Computed values

We ran DFT-r2SCAN on CuTlPO$_4$ (C2/c, #15) (at 600 K) and found that its median free path (heat carriers) is 1.1 nm, its median speed (heat carriers) is 1.5 km/s and its median lifetime (heat carriers) is 0.76 ps. When free holes in Cr$_2$Rb$_2$O$_7$ (C2/c, #15) is calculated with HSE06 + SOC (remark: The holes are so heavy that they may hop rather than move in bands, which the calculation assumes), the Seebeck coefficient at 300 K (doping 1e+18 per cm³) is 783 μV/K, the Seebeck coefficient at 300 K (doping 1e+19 per cm³) is 585 μV/K, the Seebeck coefficient at 300 K (doping 1e+20 per cm³) is 386 μV/K and the Seebeck coefficient at 300 K (doping 1e+21 per cm³) is 189 μV/K. We ran DFT-r2SCAN on SnTi$_3$O$_8$ (Immm, #71) and found that its energy above hull is 37 meV/atom, its cohesive energy is 6.26 eV/atom, its density is 4.98 g/cm³ and its formation energy with spin-orbit coupling is -2.923 eV/atom. We ran r²SCAN+rVV10 on BaIn2P2 (P21/m) (at 600 K) and found that its median speed (heat carriers along the best direction) is 1.4 km/s and its median lifetime (heat carriers along the best direction) is 7.6 ps.